Computed values

The band of the Si-O stretch of OH bonded to Si (mixed with the motion of the slab's own bonds; bend of OH bonded to Si; the higher in wavenumber of 2 such; one mode per cell) at the reacting site before the step B-O-H* + Hf(NMe2)4 → B-O-Hf(NMe2)3* + HNMe2 (earlier: BCl3 binds at O-H and loses Cl as HCl, then H2O replaces the grafted group's Cl with OH, releasing HCl (twice)) on Q³ α-cristobalite SiO2(101) surface (4.9 SiOH nm⁻²) (1.6 nm² supercell) was studied in DFT (PBEsol) (remark: such values missed their lab check in r2SCAN+rVV10), where its harmonic frequency equals 1002 cm-1.